{"compound": "orthorhombic ScTaAl2", "space_group": "Pmmm", "method": "DFT (r2SCAN)", "Neel temperature [K]": 67, "TMF [K]": 203, "magnon bandwidth W [meV]": 504, "spin-wave velocity vsw (maximum) [km/s]": 21, "lowest magnon velocity [km/s]": 9.0}